r2SCAN+rVV10 run on (101) surface of α-cristobalite SiO2 with 4.9 Q³ silanols/nm², band of the bend of OH bonded to Si (the higher in wavenumber of 2 such; one mode per cell) at the reacting site after the step Ge-O-H* + Hf(NMe2)4 → Ge-O-Hf(NMe2)3* + HNMe2 (earlier: GeCl4 binds at O-H and loses Cl as HCl, then H2O replaces the grafted group's Cl with OH, releasing HCl (three times)), slab model with a cell area of 1.6 nm² (remark: such values missed their lab check in r2SCAN+rVV10; the product may have lower forms) finished: harmonic wavenumber = 1120 1/cm, vibrational wavenumber in the harmonic approximation with hydrogen exchanged for deuterium = 825 1/cm